Calculated properties

With DFT-PBEsol, we obtain for the band of the Si-O stretch of O bonded to Ge and Si (mixed with the bend of OH bonded to Ge; Ge-O stretch of O bonded to Ge and Si; 2 modes per cell) at the reacting site before the step Ge-O-H* + Hf(NMe2)4 → Ge-O-Hf(NMe2)3* + HNMe2 (earlier: GeCl4 binds at O-H and loses Cl as HCl, then H2O replaces the grafted group's Cl with OH, releasing HCl (three times)) on hydroxylated α-cristobalite SiO2(101) (single silanols, 4.9 OH/nm²) (simulation cell of 1.6 nm²) (remark: not checked against measurements; rough, from few k-points) an I_IR per cell (in-plane, x + y) of 330 km/mol.